First-principles data

Q: What does r2SCAN+rVV10 give for the etch step (*O)2SiF2 + HF(g) → (*O)SiF3 + *OH (HF breaking the Si-O back bond; once the site has reacted with 1 HF) on α-cristobalite SiO$_2$(101) with 4.9 NH$_2$ per nm² (periodic slab with a lateral area of 1.63 nm²) (remark: not checked against measurements; the surface is metastable, as it has a lower form)?
A: The reactant adsorption energy (negative if bound) is -0.66 eV, the ΔE (separated reactants → product) is -0.22 eV and the E(product) − E(separated reactants) at the best site found is -0.50 eV.

Task: estimate the r2SCAN+rVV10 result for the reaction B(C2H5)3(g) + H* → B(C2H5)2* + C2H6(g) (exchange with a surface group; the molecule's C atom bonds to the surface group's H atom, and the rest of the molecule stays on the surface) at a surface N adatom on H-terminated InN(0001)-(2×2) with N adatoms (1.30 nm² slab cell) (remark: not checked against measurements).
Answer: adsorption energy before reaction (negative if bound) -1.48 eV, reaction energy ΔE, separated reactants → separated products -1.49 eV, energy of the adsorbed products relative to the separated reactants, before desorption -1.80 eV and energy required to desorb the gaseous product 0.32 eV

Q: What does rev-vdW-DF2//r2SCAN+rVV10 give for the ligand transfer F* + SiH4 → H* + SiH3F, which hands H to a top Ga atom (originally bonded to 3 F and 2 O) on fluorinated β-phase Ga$_2$O$_3$(010) with 11.6 F per square nanometre (lateral cell area of 1.37 nm²) (remark: not checked against measurements; the surface is metastable, as it has a lower form)?
A: The adsorption energy before reaction (negative if bound) is -0.53 eV, the overall reaction energy, separated reactants to separated products is -0.33 eV, the ΔE from separated reactants to adsorbed products, prior to desorption is -0.95 eV and the E$_{des}$(product) is 0.62 eV.

Task: estimate the HSE06-D3(BJ)//r2SCAN+rVV10 result for the reaction O-GaMe2* + H2O → O-GaMe(OH)* + CH4 (co-reactant's ligand exchange; following O-H* + GaMe3 → O-GaMe2* + CH4; the grafted Ga is bonded to one O and one OH of the surface) on hydroxylated monoclinic HfO$_2$($\bar{1}$11), with 2.3 terminal OH and 2.3 bridging OH per nm² (periodic cell with a 1.31 nm² cross section) (remark: not checked against measurements).
Answer: reactant adsorption energy (negative if bound) -1.34 eV, overall reaction energy ΔE (isolated reactants → isolated products) -1.59 eV, reaction energy ΔE$_r$ before product desorption, referenced to the separated reactants -1.89 eV and ΔE$_{des}$ (gaseous product) 0.30 eV